{"formula": "C20H10O4", "sg": "No. 2", "xc": "r2SCAN+rVV10", "volume [Å³/atom]": 10.0}
{"formula": "RhPd15Bi4", "sg": "No. 123", "xc": "r2SCAN", "volume [Å³/atom]": 16.7}
{"formula": "MgCd2(PO4)2", "sg": "No. 2", "xc": "r2SCAN", "volume [Å³/atom]": 12.5}
{"formula": "Y5Mg4Pd", "sg": "No. 123", "xc": "r2SCAN", "volume [Å³/atom]": 26.2}
{"formula": "Fr2UF8", "sg": "No. 139", "xc": "r2SCAN+U", "volume [Å³/atom]": 26.9}
{"formula": "Sr5Cu2", "sg": "C2/c", "xc": "r2SCAN", "volume [Å³/atom]": 39.1}
{"formula": "MgHf2Ga9", "sg": "No. 123", "xc": "r2SCAN", "volume [Å³/atom]": 17.0}
{"formula": "Cd2ScTaO6", "sg": "P21/c", "xc": "r2SCAN", "volume [Å³/atom]": 12.0}
{"formula": "Ba8PtAgAu2", "sg": "No. 10", "xc": "r2SCAN", "volume [Å³/atom]": 48.5}
{"formula": "Ta3W4Cr", "sg": "No. 123", "xc": "r2SCAN", "volume [Å³/atom]": 16.1}
{"formula": "PrNdNb2O8", "sg": "I-4", "xc": "r2SCAN", "volume [Å³/atom]": 13.7}
{"formula": "Mg2ZnF6", "sg": "No. 58", "xc": "r2SCAN", "volume [Å³/atom]": 11.5}
{"formula": "CaPtAl2", "sg": "Cmcm", "xc": "r2SCAN", "volume [Å³/atom]": 20.0}
{"formula": "C10H9Cl2N3O5", "sg": "No. 2", "xc": "r2SCAN+rVV10", "volume [Å³/atom]": 10.0}
{"formula": "TlSrMnBr5", "sg": "No. 15", "xc": "r2SCAN+U+rVV10", "volume [Å³/atom]": 35.9}
{"formula": "Bi4HgS7", "sg": "No. 8", "xc": "r2SCAN+rVV10", "volume [Å³/atom]": 25.3}